{"compound": "hexagonal lanthanum sesquioxide", "system": "cobalt dopant on a lanthanum site (Co_{La}), total spin moment of 3 μB in the -1 charge state and 2 μB in the -2 charge state, with a metastable structure in the -2 charge state", "method": "r2SCAN", "remark": "it has rearranged away from the named sites; the carrier changes its orbital on the way; a real capture probably passes through an excited state; one vibration describes it poorly; from an extrapolated curve; such barriers missed their lab check, and real ones can be far lower", "height of the crossing point above the initial-state minimum in the configuration coordinate diagram, electron capture at q = -1 [eV]": 0.05, "Marcus barrier for electron capture in charge state -1 [eV]": 0.03}
{"compound": "amorphous In-Ga-Zn oxide (In:Ga:Zn = 1:4:1)", "system": "O atom (bonded to 3 Ga at 1.83 to 1.90 Å), defect-free, quenched sample 5", "method": "r2SCAN", "remark": "such values missed their lab check; a learned potential made the glass", "nuclear quadrupole coupling constant C_Q of ¹⁷O [MHz]": 5.61, "quadrupole asymmetry parameter η": 0.25}
{"compound": "Cu (copper)", "space_group": "Fm3̄m", "system": "decohesion at a (100) layer of lanthanum atoms substituting for copper, La areal density 3.92 nm⁻², i.e. 1 per 4 in-plane primitive cells, uncharged cell, interlayer spacing 1.79 Å at the cut", "method": "PBEsol on rescaled r²SCAN geometries", "remark": "not checked against measurements", "change in the work of rigid separation from the pure host value, per lanthanum atom [eV]": -1.41, "maximum traction under rigid separation (estimated at the r2SCAN peak-traction opening) [GPa]": 17.5, "relative change in cohesive strength vs. the pure crystal (estimated at the r2SCAN peak-stress separation) [%]": -29.6}
{"compound": "Ta₂N (tantalum heminitride)", "space_group": "P3̄1m", "system": "rhodium diffusion via vacancies, occupying the Ta lattice site, associated with a missing Ta atom", "method": "r2SCAN", "Bader atomic charge of rhodium in the transition-state configuration [e]": -0.81, "m_Rh at the TS [μ_B]": 0, "V_rel (saddle point) [Å^3]": -0.8, "nearest rhodium-nitrogen distance at the transition state [Å]": 2.26, "nearest rhodium-tantalum distance at the transition state [Å]": 2.56}
{"compound": "a Si dangling bond (backed by three C) with added O near the interface of nitrided SiO2 on the polar faces of 4H-SiC", "system": "0.7 Å into the 4H-SiC from interface 1, the Si face, (0001), of 4H-SiC against nitrided SiO2", "method": "HISS", "remark": "one site in one model; a metastable level in HSE06; a lower structure may be missing; the passivant also bonds to other atoms; the same calculation in HSE06 missed its lab check", "Fermi level above the 4H-SiC VBM at which charge states 0 and -1 have equal formation energy [eV]": 0.07}
{"compound": "C on O's site with added H near the interface of amorphous SiO2 on β-Ga2O3(-201)", "system": "β-Ga₂O₃, 3.2 Å from interface 1", "method": "HSE06", "remark": "one site in one model; includes a wider rearrangement of the stack; an unsure charge correction; the passivant doesn't stay bonded at the defect; its depth differs with its charge; not checked against measurements", "E_bind of H (isolated-atom reference, positive = stable against loss of the atom), same charge +5 with and without the atom [eV]": 4.82, "binding energy (positive if bound) relative to a free H atom (Fermi level at mid-gap of β-Ga2O3) [eV]": 5.66}
{"compound": "non-crystalline Ga-Zn oxide of metal composition Ga:Zn = 5:1", "system": "O atom (neighbours Ga at 1.82 Å (which has 4 O), Zn at 1.95 Å (4 O), Zn at 2.01 Å (4 O)), quenched sample no. 1, free of defects, convolved with a 1 eV broadening function, energies calibrated on the observed peak of ZnO", "method": "LAK with a full core hole on r²SCAN geometries", "remark": "such values missed their lab check; a learned potential made the glass", "O K-edge absorption onset at a cross section of 0.25 Mb [eV]": 531.70, "O K-edge XAS centroid (528–548 eV) [eV]": 538.63, "1st peak energy in O K-XANES (of 2 peaks) [eV]": 533.0, "E_peak (O K-edge XAS, 2nd of 2 peaks) [eV]": 539.3}
{"compound": "hydroxylated monoclinic HfO2(-111), with 2.3 terminal OH and 2.3 bridging OH per nm²", "system": "band of the bend of OH bonded to two Hf (the 5th highest in wavenumber of 6 such; one mode per cell) at the reacting site after the step O-H* + TaCl5 → O-TaCl4* + HCl, 1.3 nm² cell", "method": "PBEsol", "remark": "not checked against measurements; the product may have lower forms; less sure, as it couples to atoms that were held; rough, from few k-points", "integrated IR absorption intensity per cell, summed over both in-plane polarisations [km/mol]": 270}
{"compound": "cleavage of CF₂C(O)CHC(CF)O* into CC(O)CHC(CF₂)O* and F* on Al/Cu-terminated η2-CuAl(001) (setting with b shortest and a longest)", "method": "harmonic transition-state theory on RPBE//rev-vdW-DF2", "200 °C forward rate constant, log10(k/s⁻¹)": 9.2, "300 °C forward rate constant, log10(k/s⁻¹)": 9.9, "400 °C forward rate constant, log10(k/s⁻¹)": 10.4, "lg(k_rev/s⁻¹) at 300 °C, site-normalised, unit coverages": -14.9}
{"compound": "HfZrO4", "space_group": "Pc", "system": "Y on Zr's site next to a vacancy of O, polar orthorhombic phase, Hf and Zr in alternate (001) planes, charge 0, spin 1/2, on the O site with 1 Hf and 2 Zr at a mean 2.11 Å, about C1 symmetry, nucleus: Y with 7 O at 2.20 to 3.00 Å, part of the defect, 3.82 Å from the atom with the most spin", "method": "DD-PBE0 on HSE06 geometries", "Voronoi spin population of the atom [electrons]": 0.199}
{"compound": "vacancy on the C site near the Al₂O₃-on-4H-SiC(0001) interface", "system": "5.9 Å from interface 2 toward the 4H-SiC bulk, C face (0001̄) of 4H-SiC in contact with Al₂O₃, Si-coordinated site, CN = 4", "method": "r2SCAN", "remark": "one site in one model; a metastable level in HSE06; the same calculation in HSE06 missed its lab check", "Fermi level above the 4H-SiC VBM at which charge states 0 and -1 have equal formation energy [eV]": 2.36, "Fermi level above the 4H-SiC VBM at which charge states -1 and -2 have equal formation energy [eV]": 2.39}
{"compound": "otherwise hydrogen-terminated diamond(110)", "system": "reaction H(g) + NH2* → NH* + H2(g) (abstraction by a radical) at a surface C atom, neighbouring C atom carrying H, lateral cell area 1.07 nm²", "method": "r²SCAN+rVV10", "remark": "not checked against measurements", "binding energy before reaction (negative if bound) [eV]": -0.19, "reaction energy after desorption of the gaseous product, relative to the separated reactants [eV]": -0.55, "pre-desorption reaction energy, from separated reactants to adsorbed products [eV]": -0.61, "desorption energy of the volatile product [eV]": 0.06}
{"compound": "ZrO₂ (Pca2₁)", "system": "film orientation (011), +3% biaxial strain, lowest unconstrained path located for switching 32 formula units", "method": "r²SCAN+rVV10", "cell volume per cation at the saddle point [Å^3]": 34.91, "calculated VBM–CBM gap (at the transition state) [eV]": 4.29}
{"compound": "surface-hydroxylated bixbyite-structured Y₂O₃(111) bearing 3.1 bridge-bonded OH per nm²", "system": "C atom (in C2H5Zn; bonded to 3 H and C) of the adsorbed product of the step O-H* + ZnEt2 → O-ZnEt* + C2H6, surface coverage 0.52 nm⁻²", "method": "r²SCAN+rVV10", "remark": "the product may have lower forms", "min. C-H bond distance [Å]": 1.09, "longest C–H bond [Å]": 1.10, "C–C bond length [Å]": 1.53, "height above the topmost non-hydrogen atom of the adsorbate-free surface [Å]": 2.8}
{"compound": "one Ir atom filling a single Mo vacancy 2.4 Å beneath the Si-terminated (110) facet of Mo₃Si", "method": "BEEF-vdW on rescaled rev-vdW-DF2 geometries", "remark": "the same calculation in rev-vdW-DF2 missed its lab check on pure metals", "substitution energy of Ir for Mo relative to bulk Ir and bulk Mo [eV]": 0.42, "segregation energy relative to the equivalent site 4.1 Å below the surface (negative if this site is favored) [eV]": -0.29}
{"compound": "hydrogenated amorphous silicon, with 10% H (modelled as H12Si108)", "system": "reaction Si-Si + HBr → Si-Br + H-Si of one molecule with one Si-Si bond, at one 2.43 Å bond picked for a low transition state, with the attacked Si bonded to 4 Si, and the leaving Si to 4 Si at angles of 94°, 104° and 126° to the bond, before the molecule comes", "method": "r²SCAN+rVV10", "remark": "a learned potential made the glass", "Bader charge on the attacked Si atom [e]": 0.02, "net atomic charge of the leaving Si from Bader analysis [e]": -0.02}
{"compound": "non-crystalline In–Ga–Zn oxide with [In]:[Ga]:[Zn] = 1:1:2", "system": "Zn atom (bonded to 4 O at 1.90 to 2.00 Å), quenched structure 8, no defects", "method": "HSE06 on r²SCAN geometries", "remark": "such values missed their lab check; a learned potential made the glass", "⁶⁷Zn quadrupolar coupling constant C_Q [MHz]": -11.1}
{"compound": "amorphous Al2O3 with 7.2 OH per nm²", "system": "C atom (bonded to 2 H and 2 C; one of 2 alike) of intact adsorbed BuOH, coverage 0.90 per nm²", "method": "PBEsol ΔSCF on r²SCAN+rVV10 geometries", "remark": "not checked against measurements; one small patch, and a learned potential made the glass; the surface is metastable, as it has a lower form", "core-level C 1s binding-energy shift (relative to C bonded to 2 H and 2 C in gaseous BuOH, a mean over 2 such atoms) [eV]": -0.15}
{"compound": "Ni(CO)₄* dissociation to Ni(CO)₃* and CO* on Ni–Si-terminated NiSi(111) with an adlayer of 7.8 Ni atoms nm⁻²", "system": "slab cell with a surface area of 1.16 nm²", "method": "r²SCAN+rVV10//rev-vdW-DF2", "remark": "the same calculation in rev-vdW-DF2 missed its lab check on clean surfaces' barriers; the saddle is mainly another motion than the bond's breaking; the clean surface's value is doubtful", "E_TS(covered) − E_TS(clean), both relative to the gas phase [eV]": -1.87}
{"compound": "an extra Rh atom in amorphous Nb2O5", "system": "charge +2, Fermi level at mid-gap, mean over cells' lowest sites", "method": "r²SCAN+rVV10 on r²SCAN geometries", "remark": "not checked against measurements; a learned potential made the glass", "dissolution energy relative to bulk Rh [eV]": 0.23, "dissolution energy with respect to a free Rh atom [eV]": -5.56}
{"compound": "TiSi₂(131) surface step SiHOCH(CH₃)₂(ad) → SiOCH(CH₃)₂(ad) + H(ad) (Strukturbericht C54, Si/Ti-terminated, cell edges a < b < c)", "method": "rev-vdW-DF2", "breaking Si-H bond distance at the TS [Å]": 2.83, "absolute value of the transition-state imaginary frequency, frozen slab [cm⁻¹]": 141, "net charge on the adsorbate at the saddle point (Bader partitioning) [e]": -0.68, "ΔE_ZPE‡ for the forward reaction [eV]": -0.08}
{"compound": "bare siloxane-reconstructed α-quartz SiO₂(0001)", "system": "etch step (*O)SiF3 + H2O(g) → *OH + SiF3(OH)(g) (H2O breaking the last Si-O back bond; once the site has reacted with 3 HF), A_cell = 1.44 nm²", "method": "r²SCAN+rVV10", "new O-H bond length in the product [Å]": 0.97}
{"compound": "F-43m AlSb host with cadmium incorporated at 1.56% of the aluminum lattice positions (2.7×10²⁰ cm⁻³)", "system": "neutral dopants in a periodic supercell, lattice constants fixed at the undoped r2SCAN+rVV10 values, without SOC", "method": "LAK on r²SCAN geometries", "remark": "the same calculation in HSE06 missed its lab check", "calculated band gap change of the undoped host at the same hole concentration in a jellium background [eV]": 0.007, "conductivity effective mass of the undoped host with an equal hole concentration in jellium [m₀]": 0.406, "unscreened plasma energy of the undoped host at the same hole concentration with a jellium background [eV]": 0.954}
{"compound": "ruthenium impurity at the CSL Σ9 (221)[11̄0] symmetric tilt boundary in fcc iridium", "system": "A = 0.89 nm² per solute", "method": "RPBE", "remark": "only its sign in r2SCAN was checked against measurements", "free-surface minus interface segregation energy per solute atom (Rice-Wang, negative = embrittling), with the most stable site on either fracture surface [eV]": -0.07}